Calculated properties

crystal & space group & case & lab value & theory & remark & result \\
\hline
Cu$_{6}$Al$_{5}$ & C2/c, #15 & +1% biaxial strain in the (001) plane & - & PBEsol & - & D(E) averaged from about 0.4 eV below to about 0.4 eV above E$_{F}$ 0.338 states/eV per atom; strain-induced change in total energy 1.252 meV per atom; mean in-plane stress (negative in compression) 1.455 GPa \\
Hf$_{2}$ZrGeO$_{8}$ & P2, #3 & - & - & r²SCAN & doubtful: it includes the strain energy of another functional's geometry & formation energy per atom -3.28 eV atom⁻¹ \\
ordered Zr$_{0.5}$Ti$_{0.5}$Si & Pmn2$_{1}$, #31 & -1.5% uniaxial strain along [100] & - & PBE & - & largest Ti–ligand distance in the first coordination shell 2.799 Å; average transverse strain 0.457 % \\
Na$_{6}$Li$_{2}$Fe$_{5}$O$_{10}$ & Cm, #8 & - & - & PBE+U & - & largest single-site spin moment (m$_{max}$) 3.710 μ_B \\
ordered W$_{0.25}$Mo$_{0.75}$O$_{3}$ & Pm, #6 & +1.2% biaxial strain in the (001) plane & - & rVV10 & - & minimum optical phonon frequency ω$_{min}$ at the Γ point (imaginary modes negative) 47.66 cm⁻¹ \\
Al$_{2}$NP & P-6m2, #187 & - & - & optB88-vdW & - & conduction-band effective mass 0.16 m₀ \\
wurtzite AlSb & - & -4.5% biaxial strain in the (0001) plane, other dimensions held & unstrained AlSb (F-43m): band gap = 1.62 eV (300 K) & PBEsol & - & calculated band gap 0.77 eV \\
TiMoN$_{2}$ & P-6m2, #187 & - & - & PBEsol & - & density 7.386 g/cc; mean NN distance 2.137 Å; lattice parameter a 2.840 Å; c 5.529 Å; ⟨d⟩ from the Ti site to its 6 NNs 2.161 Å \\
LaNbO$_{4}$ & P-4m2, #115 & - & - & PET-OMAD-S (machine-learned potential) & - & minimum optical phonon frequency ω$_{min}$ at the Γ point (imaginary modes negative) -178.0 cm⁻¹ \\
ordered In$_{0.5}$Ga$_{0.5}$P$_{0.75}$Sb$_{0.25}$ & Amm2, #38 & Amm2 order & - & PBEsol & - & lattice parameter a 4.082 Å; lattice parameter b 8.258 Å; c 11.73 Å; density 4.903 g/cc; mean NN distance 2.463 Å \\
w-BN & - & +1.5% biaxial strain in the (0001) plane & - & PBE & - & conduction-band effective mass 0.42 m₀ \\
LiInO$_{2}$ & R-3m, #166 & - & - & PBEsol & - & Hill-averaged shear modulus G$_{H}$ 48.45 GPa; Hill-averaged Young's modulus 125.5 GPa; C11 239.5 GPa; C12 83.96 GPa; C13 42.48 GPa \\
Zn2InAl3O8 & R-3m & at 8 GPa & - & r²SCAN & - & change in cell volume -3.810 % \\
kotoite-type Mg$_{3}$B$_{2}$O$_{6}$ & - & - & - & MACE-MPA-0 (machine-learned potential) & - & formation energy per atom -2.80 eV atom⁻¹ \\
Pt$_{6}$BiSb & I4mm, #107 & - & - & PET-OMAD-S (machine-learned potential) & - & formation energy per atom -0.11 eV atom⁻¹ \\
ZnSnN$_{2}$ & Pmc2$_{1}$, #26 & - & - & r²SCAN & - & average volume per atom 13.5 Å³/atom \\